Simulation summary

MACE-MPA-0+D3(BJ) (machine-learned potential) predicts that monoclinic ordered Mg0.5Zn0.5O (space group C2/m) (ε_[010] = -3%, uniaxial) has a volume per atom of 9.5 Å³ per atom.
r2SCAN+D4 predicts that tetragonal Ca2OTe (space group P4/nmm) has a volume per atom of 22.7 Å³ per atom.